With r²SCAN+rVV10, we obtain for Si7PH7 (Pm) a formation enthalpy of 0.0 eV/atom.